Computed values

Compound; Symmetry; Theory; Formation energy [eV/atom]
AlC₂PZr₄; P-6m2; LDA; -0.96
CGaTi₂; R-3m; r2SCAN; -0.86